Li2SrCrO4 in I-42m, tetragonal
functional: OFR2
max. atomic spin moment m_s: 1.752 Bohr magnetons

PbMgSn2SeS3 in Cm, monoclinic, constrained to the PbCdSn2SeS3 lattice
functional: PBEsol
direction-averaged hole mass m_h (harmonic mean): 0.179 m_0

CO2 (carbon dioxide) in P42/mnm, tetragonal
functional: rev-vdW-DF2
electron effective mass: 0.73 m_0

PbH3Br in Cmc21, at 2.5 GPa
functional: HSE06+D3
electron effective mass: 0.30 m_0

Ba2Mo3O8 in C2/m, monoclinic
functional: PET-OMat-S (machine-learned potential)
V/N: 16 Å3/atom

IBrCl2 in P-1
functional: vdW-DF-C09
E_form: -0.6 eV/atom

Co3Si in P63/mmc, hexagonal, uniaxial strain ∥ [1-100]: -3%
functional: HSE06
V/N: 10 Å3/atom

Ca2CoWO6 in Fm-3m, cubic
functional: r2SCAN
E_form: -2.5 eV/atom